PBEsol+SOC gives Co5Ir in P4/mmm a magnetic moment per atom of 1.4 μ_B/atom.

HSE06 predicts that beta-uranium disilicide in P6/mmm (ε_biax = +1% in the (10-10) plane) has a magnetic moment per atom of 0.7 μ_B/atom.